Computed values

the Ru (10-11) grain boundary with S at interstitial site 1 was studied in r²SCAN (relaxing), where its segregation energy per defect equals -1.08 eV, its boundary energy equals -0.715 J/m², its excess volume equals 1.03 Å and its specific resistance equals 0.6919 fΩ m².
Within PET-MAD (a learned potential), a Σ11(113) grain boundary in Rh with C in hole 1 and H in hole 2 is found to have a segregation energy per defect of -0.0506 eV, a boundary energy of 0.293 J/m² and an excess volume of 0.724 Å.
the Cu Σ11(113) GB in a 3× cell with a tight-site vacancy and C dopants (interstitial site 1 plus loose substitutional site) was studied in r²SCAN (relaxing), where its segregation energy per defect equals -0.793 eV, its boundary energy equals -0.25 J/m², its excess volume equals 0.778 Å and its specific resistance equals 0.7499 fΩ m².
Within r2SCAN meta-GGA, the Cu Σ5(210) GB with interstitial S (site 1) in a 2× supercell is found to have a segregation energy per defect of -1.01 eV, an excess volume of 0.810 Å and a specific resistance of 0.649 fΩ m².
a (10-11) grain boundary in Ru with O for its tight atom was studied in PET-MAD (a learned potential), where its segregation energy per defect equals -1.16 eV and its excess volume equals 0.687 Å.
Within PET-MAD (a learned potential), a 2-fold supercell of the (10-12) grain boundary in ruthenium with one expanded site and one compressed site left vacant is found to have a segregation energy per defect of -0.359 eV, a boundary energy of 2.51 J/m² and an excess volume of 0.576 Å.
a (11-21) grain boundary in Ru with C in hole 1 and C in hole 2 and C in hole 3 was studied in PET-MAD (a learned potential), where its segregation energy per defect equals -0.204 eV, its boundary energy equals 0.215 J/m² and its excess volume equals 1.09 Å.
a Σ3(111) boundary in copper, modeled in a 4-fold cell, with O occupying interstitial void 1 and both the roomy and the compressed host site vacant was studied in PET-MAD (a learned potential), where its segregation energy per defect equals -0.52 eV, its boundary energy equals 0.616 J/m² and its excess volume equals 0.899 Å.
a Σ3(110) twist grain boundary in Mo with S substituted at the loose site was studied in r2SCAN meta-GGA, where its segregation energy per defect equals -0.995 eV, its boundary energy equals -0.0554 J/m², its excess volume equals 0.660 Å and its specific resistance equals 0.9649 fΩ m².
Within r2SCAN meta-GGA, a Σ11(113) iridium grain boundary with silicon occupying interstice 1 and hydrogen replacing the host atom at the tight site is found to have a segregation energy per defect of -0.605 eV, a boundary energy of -0.979 J/m², an excess volume of 1.22 Å and a specific resistance of 0.7909 fΩ m².
a Σ17(410) grain boundary in Cu with its roomy atom taken out and its tight atom taken out was studied in PET-MAD (a learned potential), where its segregation energy per defect equals -0.335 eV, its boundary energy equals 1.99 J/m² and its excess volume equals 0.842 Å.
Within PET-MAD (a learned potential), a Σ9(114) grain boundary in Mo with C at interstitial sites 1 and 3 and substitutional C at the tight site is found to have a segregation energy per defect of -1.28 eV, a boundary energy of -1.06 J/m² and an excess volume of 0.860 Å.
Within PET-MAD (a learned potential), the W Σ17(410) boundary (F in interstitial void no. 1) is found to have a segregation energy per defect of -4.24 eV and an excess volume of 0.494 Å.
Within PET-MAD (a learned potential), a Σ3 twist (110) grain boundary in Mo with O in hole 1 and S for its roomy atom, in a 2-fold cell is found to have a segregation energy per defect of -1.36 eV, a boundary energy of -0.381 J/m² and an excess volume of 0.487 Å.
the Co Σ5(310) GB with C inserted into cavity 1 was studied in r2SCAN meta-GGA, where its segregation energy per defect equals -0.904 eV, its boundary energy equals 0.621 J/m² and its specific resistance equals 0.8702 fΩ m².
Within PET-MAD (a learned potential), the W Σ5(310) GB with interstitial B (site 1) and a vacancy (compressed site) is found to have a segregation energy per defect of -2.07 eV, a boundary energy of 1.17 J/m² and an excess volume of 0.984 Å.